Calculated properties

We ran r2SCAN on the (101) surface of La2Au (Pnma) (ending in half a plane of La over La) and found that its electron work function is 2.83 eV.
We ran r2SCAN on the (111) surface of YPt2 (Fd-3m) (ending in half a plane of Pt over Y) and found that its electron work function is 3.48 eV.
When tetragonal Au2InZr2(110) surface (No. 127) (outermost layer half a plane of In, subsurface Zr) is calculated with r2SCAN, the electron work function is 4.14 eV.
We ran r2SCAN on the (100) surface of BaRh2Si2 (P21/c) (ending in Si over Rh) and found that its electron work function is 4.12 eV.
When cubic RhRuSnZn(111) surface (No. 216) (outermost layer half a plane of Rh, subsurface Zn) is calculated with r2SCAN, the electron work function is 4.63 eV.
When the (001) surface of BaIrZnGa2 (P4/mmm) (ending in half a plane of BaZn over IrGa2) is calculated with r2SCAN, the electron work function is 2.76 eV.
We ran r²SCAN+rVV10 on monoclinic In3S2Se2(100) surface (No. 12) (outermost layer S, subsurface In) and found that its electron work function is 4.40 eV.
When the (110) surface of YZn12 (I4/mmm) (ending in half a plane of Zn over YZn2) is calculated with r2SCAN, the electron work function is 4.10 eV.
We ran r2SCAN on orthorhombic Ru3Sc2Ta(010) surface (No. 65) (outermost layer Sc, subsurface Ru) and found that its electron work function is 3.95 eV.
We ran r2SCAN on cubic Al16Rh7Sc6(100) surface (No. 225) (outermost layer Sc4Rh3, subsurface 4 Al) and found that its electron work function is 3.31 eV.
When the (10-10) surface of VMoC (P3m1) (ending in V over C) is calculated with r2SCAN, the electron work function is 3.29 eV.
When orthorhombic SiY3(100) surface (No. 62) (outermost layer 2 Y, subsurface Si) is calculated with r2SCAN, the electron work function is 3.11 eV.
When CsCl-type AlOs(100) surface (outermost layer Al, subsurface Os) is calculated with r2SCAN, the electron work function is 3.05 eV.
When hexagonal PPtTm(10-10) surface (No. 187) (outermost layer Tm, subsurface Pt) is calculated with r2SCAN, the electron work function is 3.25 eV.
We ran r2SCAN on monoclinic P5Y(10-1) surface (No. 11) (outermost layer 2 P, subsurface YP2) and found that its electron work function is 4.98 eV.
When Cu3Au-type Ni3Pt(110) surface (outermost layer 2 Ni, subsurface NiPt) is calculated with r2SCAN, the electron work function is 4.34 eV.
We ran r2SCAN on monoclinic Ca6Ga2O(001) surface (No. 14) (outermost layer half a plane of O, subsurface 2 Ca) and found that its electron work function is 2.73 eV.
When the (0001) surface of Ti2AlC (R3m) (ending in Al over Ti) is calculated with r2SCAN, the electron work function is 4.21 eV.
We ran r2SCAN on the (101) surface of CaLaRh2N2 (P-4m2) (ending in La over RhN2) and found that its electron work function is 2.08 eV.
When ζ-Fe2N-type CW2(001) surface (outermost layer half a plane of C, subsurface W) is calculated with r2SCAN, the electron work function is 5.23 eV. In experiments on CW2 (phase not stated), the work function is 4.58 eV (Richardson constant 190 A/cm2K2).
When monoclinic Ca5Zn4(010) surface (No. 12) (outermost layer Ca5Zn4, subsurface Ca5Zn4) is calculated with r2SCAN, the electron work function is 3.03 eV.
We ran r2SCAN on tetragonal Fe2PtTi(001) surface (No. 123) (outermost layer TiPt, subsurface 2 Fe) and found that its electron work function is 4.43 eV.
We ran r2SCAN on orthorhombic Ga3Ti4Zn(001) surface (No. 69) (outermost layer half a plane of ZnGa, subsurface 2 Ti) and found that its electron work function is 4.44 eV.
When hexagonal InNi3(0001) surface (No. 194) (outermost layer InNi3, subsurface InNi3) is calculated with r2SCAN, the electron work function is 4.71 eV.
We ran r²SCAN+rVV10 on anti-Th3P4-type Bi3La4(100) surface (outermost layer half a plane of La, subsurface Bi) and found that its electron work function is 2.87 eV.
We ran r2SCAN on monoclinic CoLa8Rh2Ru(001) surface (No. 10) (outermost layer 2 La, subsurface CoRu) and found that its electron work function is 2.45 eV.
We ran r2SCAN on orthorhombic MoW(110) surface (No. 65) (outermost layer W, subsurface Mo) and found that its electron work function is 4.33 eV.
We ran r2SCAN on monoclinic Ba4OSn2(010) surface (No. 11) (outermost layer half a plane of Ba, subsurface Ba2Sn2O and 2 Ba) and found that its electron work function is 1.80 eV.
We ran r2SCAN on cubic Al20LaV2(110) surface (No. 227) (outermost layer LaVAl5, subsurface 5 Al) and found that its electron work function is 3.91 eV.
When tetragonal Cu2S2Tl(101) surface (No. 139) (outermost layer half a plane of Tl, subsurface Cu) is calculated with r2SCAN, the electron work function is 4.48 eV.
We ran r2SCAN on tetragonal CoHf2Mn(102) surface (No. 123) (outermost layer CoHf2Mn, subsurface CoHf2Mn) and found that its electron work function is 4.19 eV.
We ran r2SCAN on tetragonal CaPd4Sb3Sr2(001) surface (No. 115) (outermost layer CaSb, subsurface Pd) and found that its electron work function is 2.76 eV.